Simulation summary

Mo2N (I41/amd), Pt incorporated on the N sublattice (Pt_N) by DFT-r2SCAN -> Bader charge on Pt -1.30 e, local magnetic moment on Pt 0 μB, trace of the relaxation volume tensor 19.3 Å^3, minimum Pt-Mo distance 2.34 Å, minimum Pt-N distance 2.84 Å
clean Pt(111), surface Pt atom (bonded to 9 Pt, and to Mo of the adsorbate; 0.1 Å above the adsorbate-free surface's top heavy atom) beside intact adsorbed MoO2Cl2, adsorbed at a surface density of 0.94 × 10¹⁴ per cm² by r2SCAN on r2SCAN+rVV10 geometries (remark: partly dissociated, with a bond stretched by over 18%) -> Bader effective charge of platinum in the ground state -0.26 e, Bader charge on Pt in the core-hole state, including the charge of the hole -0.19 e
RhSi (Pnma), vacancy-assisted Pt migration, Si-substitutional, in a pair with V_Si, axes chosen so that c > a > b by DFT-r2SCAN -> Bader charge on Pt in the most stable configuration -0.67 e, magnetic moment of Pt in the lowest-energy state 0 μB, relaxation volume Ω_rel of the lowest-energy state 1.2 Å^3, nearest platinum-silicon separation in the lowest-energy state 2.41 Å, nearest platinum-rhodium separation in the lowest-energy state 2.53 Å
rutile TiO2 (P42/mnm), Pt incorporated on the Ti sublattice (Pt_Ti), charge -2, atom: Pt with 6 O at 2.02 to 2.05 Å, part of the defect by DFT-r2SCAN (remark: the ground state's spin is unsure) -> ground-state partial charge on platinum from Bader analysis 1.44 e
TaN (P-6m2), one extra Pt atom, kick-out configuration on an N site by DFT-r2SCAN -> Bader charge on Pt -1.01 e, local magnetic moment on Pt 0 μB, trace of the relaxation volume tensor 27.6 Å^3, minimum Pt-N distance 2.04 Å, minimum Pt-Ta distance 2.41 Å
Ta2C (P-3m1), interstitial Pt by DFT-r2SCAN -> Bader charge on Pt -1.97 e, local magnetic moment on Pt 0 μB, trace of the relaxation volume tensor 21.4 Å^3, minimum Pt-Ta distance 2.34 Å